First-principles data

According to r2SCAN ΔSCF, a random atom in a-In–Ga–Zn–O with cation ratio In:Ga:Zn = 1:3:2 (pristine structure) (remark: not checked against measurements; a learned potential made the glass) has a core-level Ga 2p binding-energy shift (relative to its element's mean in the defect-free film, mean over 12 sites) of -0.01 eV, a core-level Ga 2p binding-energy shift (relative to its element's mean in the defect-free film, lowest of 12 sites) of -0.54 eV, a core-level Ga 2p binding-energy shift (relative to its element's mean in the defect-free film, highest of 12 sites) of 0.33 eV, a scatter (1σ) of the core-level Ga 2p binding-energy shift (over 12 sites) of 0.22 eV, a core-level In 3d binding-energy shift (relative to its element's mean in the defect-free film, mean over 12 sites) of -0.18 eV and a core-level In 3d binding-energy shift (relative to its element's mean in the defect-free film, lowest of 12 sites) of -0.51 eV.

At the r2SCAN ΔSCF level, a Ga atom (neighbours O at 1.86, 1.94, 2.02 and 2.07 Å; H at 1.61 Å; nearest metal Ga at 2.76 Å; 1.61 Å from the defect) at interstitial H (charge -1; as H on metal; nearest metals Ga at 1.6 Å, Zn at 1.7 Å, Ga at 3.1 Å, Ga at 3.1 Å and Ga at 3.1 Å) in low-density amorphous structure of InGaZnO₄ at 5.53 grams per cubic centimetre (remark: not checked against measurements; a learned potential made the glass; usually not the lowest form at this charge; without the cell's charged background, about 0.2 eV higher per unit of positive charge) shows a core-level Ga 2p binding-energy shift (relative to its element's mean in the defect-free film) of -0.17 eV.

According to LAK ΔSCF on r2SCAN geometries, a Ga atom (neighbours O at 1.85, 1.85 and 1.89 Å; H at 1.60 Å; nearest metal Zn at 2.89 Å; 1.6 Å from the defect) at interstitial H (charge -1; as H on metal; nearest metals Ga at 1.6 Å, Zn at 2.0 Å, In at 2.7 Å, Zn at 3.0 Å and Zn at 3.3 Å) in a-In–Ga–Zn–O with cation ratio In:Ga:Zn = 4:2:3 (remark: not checked against measurements; a learned potential made the glass; usually not the lowest form at this charge; without the cell's charged background, about 0.2 eV higher per unit of positive charge) has a core-level Ga 2p binding-energy shift (relative to its element's mean in the defect-free film) of -0.26 eV.

At the r2SCAN ΔSCF level, platinum at an interstitial site in hexagonal GaN (charge 0, atom: Ga with 2 N at 1.84 to 1.86 Å and 1 Pt at 2.20 Å, 2.2 Å from the defect) (remark: such values missed their lab check, which had only other elements) shows a core-level Ga 2p binding-energy shift (relative to the perfect crystal) of 0.53 eV, an initial-state part of the Ga 2p shift (relative to the perfect crystal) of 0.91 eV and a final-state (screening) part of the Ga 2p shift (relative to the perfect crystal) of -0.38 eV.

At the r2SCAN ΔSCF on HSE06 geometries level, a Ga atom (bonded to 3 O at 1.91 to 2.00 Å and 1 In at 2.96 Å; 1.6 Å from the defect's centre; 6.6 Å into the amorphous InGaZnO4 from the interface) at an O vacancy (charge 0; 6.5 Å into the amorphous InGaZnO4 from the interface) in a stack of a-HfO₂/a-InGaZnO₄ stack (remark: atoms' shifts narrowly missed their lab check; one small model of the interface) shows a core-level Ga 2p binding-energy shift (relative to the mean line inside the amorphous InGaZnO4 without the defect) of -0.18 eV.

According to HSE06 ΔSCF on r2SCAN geometries, a Ga atom (with a share of the trapped electrons; neighbours O at 1.88, 1.94 and 1.95 Å; nearest metal Ga at 2.41 Å; 3.75 Å from the defect) at interstitial H (charge -1; as a hydroxyl; nearest metals Ga at 2.2 Å, Ga at 2.7 Å, Ga at 3.0 Å, Ga at 3.2 Å and Ga at 3.3 Å) in amorphous Ga₂O₃ (a-Ga₂O₃) (remark: not checked against measurements; a learned potential made the glass; metals trap two of the electrons, and in HSE06 such forms are almost never as stable as charge +1; includes a lasting rearrangement of the glass; without the cell's charged background, about 0.2 eV higher per unit of positive charge) has a core-level Ga 2p binding-energy shift (relative to its element's mean in the defect-free film) of -0.77 eV.

According to HSE06 ΔSCF on r2SCAN geometries, a Ga atom (neighbours O at 1.86, 1.90 and 1.98 Å; H at 1.55 Å; nearest metal Zn at 2.86 Å; 1.55 Å from the defect) at an O vacancy holding one H (charge -1; as H on metal; the missing O was bonded to 3 Ga; nearest metals In at 1.6 Å, Zn at 1.7 Å, In at 2.6 Å, Ga at 2.7 Å and Zn at 3.9 Å) in a-In–Ga–Zn–O with cation ratio In:Ga:Zn = 1:2:1 (remark: not checked against measurements; a learned potential made the glass; metals trap two of the electrons, and in HSE06 such forms are almost never as stable as charge +1; without the cell's charged background, about 0.2 eV higher per unit of positive charge) has a core-level Ga 2p binding-energy shift (relative to its element's mean in the defect-free film) of -0.18 eV.

According to LAK ΔSCF on r2SCAN geometries, a metal with a share of the trapped electrons at interstitial H (charge -1; with two electrons trapped on metals) in amorphous In-Ga mixed oxide with a molar In-to-Ga ratio of 3:1 (remark: not checked against measurements; a learned potential made the glass; without the cell's charged background, about 0.2 eV higher per unit of positive charge; some sites may ionize in a larger cell; some sites include a lasting rearrangement of the glass; most sites are probably less stable than at charge +1) has a core-level Ga 2p binding-energy shift (relative to its element's mean in the defect-free film, mean over 4 sites where that is Ga) of -0.33 eV, a core-level Ga 2p binding-energy shift (relative to its element's mean in the defect-free film, lowest of 4 sites where that is Ga) of -0.70 eV and a core-level Ga 2p binding-energy shift (relative to its element's mean in the defect-free film, highest of 4 sites where that is Ga) of -0.20 eV.